DFT results

A Zn atom (bonded to 4 O; 3.75 Å from the defect) at an O vacancy (charge 0; the missing O was bonded to 4 Zn; nearest metals Zn at 1.3 Å, Zn at 1.7 Å, Zn at 1.8 Å, Zn at 2.9 Å and Zn at 3.5 Å) in non-crystalline Ga-Zn oxide of metal composition Ga:Zn = 1:5 was studied in DFT-r2SCAN (remark: not checked against measurements; a learned potential made the glass; with the core hole its sign may differ), where its initial-state Zn 1s binding-energy shift (relative to its element's mean in the defect-free film) equals -0.23 eV and its initial-state Zn 1s binding-energy shift (relative to the same atom without the defect) equals -0.15 eV. Within DFT-r2SCAN, a Zn atom (bonded to 4 O; 2.94 Å from the defect) at an O vacancy holding two H (charge +2; as one H on metal and a hydroxyl; the missing O was bonded to 1 Ga and 3 Zn; nearest metals Zn at 1.7 Å, Zn at 2.0 Å, Zn at 2.9 Å, Ga at 3.0 Å and Zn at 3.1 Å) in non-crystalline Ga-Zn oxide of metal composition Ga:Zn = 1:2 (remark: not checked against measurements; a learned potential made the glass; includes a lasting rearrangement of the glass; without the cell's charged background, about 0.2 eV higher per unit of positive charge; with the core hole its sign may differ) is found to have an initial-state Zn 1s binding-energy shift (relative to its element's mean in the defect-free film) of -0.07 eV and an initial-state Zn 1s binding-energy shift (relative to the same atom without the defect) of 0.06 eV. Within DFT-r2SCAN, a Zn atom (bonded to 4 O; 2.98 Å from the defect) at an O vacancy holding one H (charge +1; as H on metal; the missing O was bonded to 1 In and 3 Zn; nearest metals Zn at 1.8 Å, Zn at 2.0 Å, In at 2.4 Å, Zn at 2.5 Å and Zn at 3.0 Å) in non-crystalline In-Zn oxide of metal composition In:Zn = 1:3 (remark: not checked against measurements; a learned potential made the glass; without the cell's charged background, about 0.2 eV higher per unit of positive charge; with the core hole its sign may differ) is found to have an initial-state Zn 1s binding-energy shift (relative to its element's mean in the defect-free film) of -0.47 eV and an initial-state Zn 1s binding-energy shift (relative to the same atom without the defect) of 0.19 eV. A Zn atom (bonded to 4 O; 3.99 Å from the defect) at an O vacancy holding one H (charge +1; as H on metal; the missing O was bonded to 2 In and 1 Zn; nearest metals Zn at 1.8 Å, In at 2.0 Å, In at 2.3 Å, In at 3.2 Å and Zn at 3.5 Å) in non-crystalline In-Zn oxide of metal composition In:Zn = 1:2 was studied in DFT-r2SCAN (remark: not checked against measurements; a learned potential made the glass; without the cell's charged background, about 0.2 eV higher per unit of positive charge; with the core hole its sign may differ), where its initial-state Zn 1s binding-energy shift (relative to its element's mean in the defect-free film) equals -0.08 eV and its initial-state Zn 1s binding-energy shift (relative to the same atom without the defect) equals 0.13 eV.